formula	space group	case	functional	remark	result
InGa3N2As2	R3m	-	DFT-r2SCAN	-	cell parameter a 3.650 Å; c-axis length 37.13 Å
Cs5CuSb2 (11-20) surface	#166	film 9.5 angstroms in thickness	DFT (LDA)	-	EA 1.46 eV
AuSnSb	#146	Zn-for-Au substitution (site 1 of 3), site fraction 1/12	DFT-HSE06	-	density of electronic states g(E) within roughly 0.4 eV on either side of the Fermi level 0.367 states/eV per atom
BaSrGa4O8	#44	neutral vacant O site (site 1 of 3), 28-atom simulation cell	DD-PBE0	-	calculated widest band gap in the vicinity of the Fermi level 5.267 eV; calculated E_LUMO − E_HOMO 5.267 eV
Ca3Zn (010) surface	#62	film 9.9 angstroms in thickness	MACE-MPA-0 (machine-learned potential)	-	surface energy 0.47 J/m2
Pb3Sn2SSe4	#139	neutral vacant Pb site (next to 4 S and 2 Se), supercell size: 30 atoms, reference: pure elements	SG4	doubtful	energy of formation 1.55 eV
ZrTaW14	#65	neutral vacant W site (site 2 of 6), supercell size: 32 atoms, reference: pure elements	DFT-r2SCAN	-	energy of formation 4.37 eV
In4Ga3P7	#8	neutral vacant In site (site 1 of 4), 42-atom simulation cell	DFT-r2SCAN	-	average outward movement of the atoms coordinating the defect site -0.308 Å; largest displacement of a host atom 0.319 Å
CaCuZnAl	R3m	-	AM05	-	density of electronic states g(E) within roughly 0.4 eV on either side of the Fermi level 0.422 states/eV per atom
Zr2Pd4ZnAl	P-3m1	neutral Zr-on-Al antisite, 72-atom cell	DFT-PBEsol	-	density of electronic states g(E) within roughly 0.4 eV on either side of the Fermi level 0.574 states/eV per atom
NiAs-type ScTe	P63/mmc	(11-20) surface, 18.2 Å film	DFT-HSE06	doubtful: it includes the strain energy of another functional's geometry	surface energy 0.72 J/m2
Mg3HgSe4	#215	Ga-for-Hg substitution, site fraction 1/4	DFT-r2SCAN	-	energy of substitution 0.22 eV